First-principles data

r²SCAN run on MoVS4 (space group Cm) (remark: doubtful: it includes the strain energy of another functional's geometry) finished: formation enthalpy = -0.99 eV per atom
MS-B86bl run on Co₂Pt₂NiAl (space group C2/m) finished: density of electronic states g(E) within roughly 0.2 eV on either side of the Fermi level = 0.714 states/eV per atom, electron spin polarization in an energy window around EF = -46.70 %, highest spin moment of any atom = 1.901 μ_B